DFT results

Q: What does r2SCAN ΔSCF on r2SCAN+rVV10 geometries give for a surface Si atom (bonded to 3 Si, and to F of the adsorbate; 0.3 Å below the adsorbate-free surface's top heavy atom; one of 3 alike) beside reacted SF6 (split into F3S (on Si) and 3 × F (on Si)) on bare Si(100), with buckled dimers (p(2×2)) (coverage 0.85 per nm²) (remark: its lab check passed, but had no case like this; other products may be lower)?
A: The Si 2p3/2 binding energy (referenced to the vacuum level of the adsorbate-free surface, calibrated to one measured line) is 105.45 eV, the Si 2p3/2 binding energy shift relative to the substrate peak is 1.20 eV, the Si 2p3/2 XPS shift due to initial-state effects, measured from the substrate's own peak is 0.78 eV and the Si 2p3/2 XPS shift due to final-state effects, measured from the substrate's own peak is 0.42 eV.

Q: What does PBEsol on r2SCAN geometries give for interstitial O (2.1 Å into the monoclinic HfO2(001) from the electrode's outer plane; nearest its centre are O at 0.0 Å, Hf at 2.0 Å and Hf at 2.1 Å) in a stack of m-phase HfO2(001) contacted on both sides by Ti3AlC(001) (remark: atoms' shifts narrowly missed their lab check; one small model of the interface; includes a wider rearrangement of the stack; the stack's own moments are left out)?
A: The initial-state contribution to the defect-induced Al 2p binding-energy shift of an atom 2.9 Å from the defect's center is -0.09 eV, the initial-state contribution to the defect-induced O 1s binding-energy shift ΔEB of an individual atom 3.0 Å from the defect center (algebraically lower of 2 distinct shifts at that distance) is -0.23 eV, the initial-state contribution to the defect-induced O 1s binding-energy shift ΔEB of an individual atom 3.0 Å from the defect center (algebraically higher of 2 distinct shifts at that distance) is -0.05 eV, the initial-state contribution to the defect-induced Ti 2p binding-energy shift of an atom 3.2 Å from the defect's center is 0.06 eV, the initial-state contribution to the defect-induced O 1s binding-energy shift of an atom 3.3 Å from the defect's center is -0.15 eV and the initial-state contribution to the defect-induced Al 2p binding-energy shift of an atom 3.3 Å from the defect's center is -0.10 eV.

Q: What does rev-vdW-DF2 give for the (100) face of Al3Sc (space group Pm-3m, no. 221) (outer planes as cut: AlSc/Al2/AlSc/Al2 at depths of 0.0/2.0/4.1/6.1 Å) (remark: not checked against measurements)?
A: The surface energy σ (at mid-range chemical potentials) is 1.47 J m-2, the surface energy σ (Al-poor limit) is 1.27 J m-2 and the surface energy σ (Al-rich limit) is 1.68 J m-2.

Task: estimate the transition-state theory on ωB97M-V//r2SCAN+rVV10 result for the reaction GeH4(g) + H* → GeH3* + H2(g) (exchange with a surface group; the molecule's H atom bonds to the surface group's H atom, and the rest of the molecule stays on the surface) at a surface N adatom on H-covered 2×2 GaN(0001) with adsorbed N adatoms (periodic surface cell, 1.05 nm²) (remark: not checked against measurements).
Answer: common logarithm of the barrier-crossing frequency per free site, in s⁻¹, from the gas at 1 Torr and 700 °C -5.6, common logarithm of the barrier-crossing frequency per free site, in s⁻¹, from the gas at 1 Torr and 900 °C -4.1, common logarithm of the barrier-crossing frequency per free site, in s⁻¹, from the gas at 1 Torr and 1100 °C -3.0, log10(k/s⁻¹) from the adsorbed state at 700 °C 1.3 and log10(k/s⁻¹) from the adsorbed state at 900 °C 3.0